Calculated properties

a-InGaZnO4 (low density, 5.24 g/cc), O atom (neighbours Ga at 1.86 Å (which has 4 O), In at 2.19 Å (5 O), In at 2.33 Å (5 O), In at 2.36 Å (5 O)), defect-free, melt-quenched sample 5 / r²SCAN (remark: not checked against measurements; a learned potential made the glass) / O 1s XPS binding energy shift (initial-state approximation) referenced to the mean of all O sites in the defect-free film 0.01 eV